Simulation summary

Fm-3m SrF2(110)/I4/mmm Ba2ZrO4(001) stack, coincidence cell 2 by r²SCAN+rVV10 → work of separation 0.527 J m⁻², shortest interfacial contact distance 2.67 Å, interface dipole (ID) 0.530 eV
P-3m1 MgCl2(0001) on F-43m BN(110) by r²SCAN+rVV10 → work of separation 0.233 J m⁻², shortest interfacial contact distance 3.31 Å, interface dipole (ID) -0.00665 eV